DFT results

Ga₂MnPdRh₂Ti₂ (P4̄m2, No. 115)
functional: PET-OMat-S (machine-learned potential)
bulk modulus: 179 GPa

AlO₆SbZn₂ (R3, No. 146), on the lattice of ScZn2SbO6
functional: MACE-MPA-0 (machine-learned potential)
bulk modulus: 117 GPa

AlCsS₂ (C2/c, No. 15)
functional: DFT (PBEsol)
bulk modulus: 17 GPa

KNi₂Se₂ (I4/mmm, No. 139), on the lattice of KNi2S2
functional: DFT (r2SCAN)
bulk modulus: 79 GPa